First-principles data

HSE06 hybrid DFT gives Sr4PoS3 in Pm-3m a volume of 31 Å^3/atom. SevenNet-l3i5 (machine-learned potential) gives Ir2Pd2CoNi3Si4 in Fmm2, no. 42 a VRH shear modulus G of 58.22 GPa, a Hill-averaged Young's modulus of 161.8 GPa, a highest Gamma-point phonon wavenumber of the calculated cell of 423.6 cm^-1, a mixing enthalpy with respect to P4mm IrPdNi2Si2 and P4mm IrPdCo2Si2 of -6.980 meV atom⁻¹, a VRH Poisson's ratio of 0.389 and a longitudinal sound velocity vl (polycrystalline) of 5.579 km s⁻¹. r2SCAN meta-GGA gives zinc on the thallium site (ZnTl) in TlTaF6 in R-3, no. 148 (1 in 4) a net spin magnetic moment per cell of 1 Bohr magnetons and a largest on-site spin moment of 0.420 Bohr magnetons. DFT (PBEsol) gives GaAl2B2N5 in Imm2, no. 44 a lowest zone-centre optic mode frequency (negative when imaginary) of 180.2 cm^-1. HSE06 hybrid DFT gives LaNi3PtGa6 in Amm2, no. 38 a ΔEf of -0.6 eV/atom. r2SCAN+SOC predicts that CaZrIr2Al in I-4m2 has a D(E) averaged from about 0.2 eV below to about 0.2 eV above EF of 0.499 states/eV per atom. BEEF-vdW gives a (001)-oriented Ti2Fe3Pt4 surface in C2/m, no. 12 (7.7 Å film) a magnetic moment of 0.9 μB/atom. HSE06 hybrid DFT gives V6CrMo4In in Imm2, no. 44 a volume of 14 Å^3/atom. HSE06 hybrid DFT gives the (110) surface of Rh5Pt3 in P4/mmm (5.7 Å film) (remark: doubtful) a D(E) averaged from about 0.2 eV below to about 0.2 eV above EF of 0.859 states/eV per atom. PET-OMat-S (machine-learned potential) predicts that palladium on the platinum site (PdPt) (site 2 of 4) in Ca2HfPt7P3 in F222, no. 22 (1 in 14) has an energy of substitution of 0.3 eV. r2SCAN+SOC gives the (100) surface of CaAu2Al in Pnma (3.7 Å film) (remark: doubtful) a D(E) averaged from about 0.2 eV below to about 0.2 eV above EF of 0.569 states/eV per atom. HSE06 hybrid DFT gives barium on the calcium site (BaCa) in Ca4Bi6O13 in Pm, no. 6 (1 in 8) a cell parameter a of 7.258 Å, a b-axis length of 17.71 Å, a lattice parameter c of 6.018 Å, an average distance from the dopant site to its 7 nearest neighbors of 2.673 Å and a relative change in mean atomic volume of 2.671 %. HSE06 hybrid DFT predicts that Li3PSSe3 in Cm, no. 8 has a calculated band gap of 3.2 eV. PET-OMat-S (machine-learned potential) gives a (100)-oriented CaCoSi surface in P4/nmm, no. 129 (9.7 Å film) an E_surf of 1.1 J m⁻². PET-OMAD-S (machine-learned potential) gives RbNaZnS2 in C2/c, no. 15 a volume of 25 Å^3/atom. AM05 predicts that a neutral copper monovacancy (VCu) (next to 2 Ag, 5 Al and 5 Cu) in AgCu2Al5 in Cm, no. 8 (24-atom cell, from the pure elements) (remark: doubtful: it includes the strain energy of another functional's geometry) has an energy of formation of 1.0 eV.